First-principles data

CaMgZn2O2S2 in P3m1, 2 + 2 superlattice
functional: GGA-PBEsol
formation energy: -1.72 eV per atom

hexagonal SnCdTe₂ in P6₃mc
functional: r2SCAN+rVV10
calculated band gap: 0.30 eV

tetragonal ReAlSi in P4/nmm
functional: GGA-PBEsol
calculated band gap: 0.32 eV

tetragonal TaTi in P4/nmm, 2 + 2 superlattice
functional: r²SCAN
volume: 17.7 Å³ per atom

tetragonal PdCu₃ in I4/mmm
functional: HSE
calculated band gap: 0.00 eV
lab value: PdCu3 (Fm-3m): band gap = 0 eV (a metal, no gap)

hexagonal Mn₆CoNi in P6̄m2, 1 + 1 superlattice
functional: MACE-MPA-0 (machine-learned potential)
volume: 10.9 Å³ per atom

Ni₂SnTe₂, 2D slab, two layers, turned 180°, Te over Ni
functional: rev-vdW-DF2
work function: 5.07 eV

Te₂Se, 2D slab, two layers, turned 180°, Te over Se
functional: HSE06+D3
remark: doubtful
ionization energy: 5.88 eV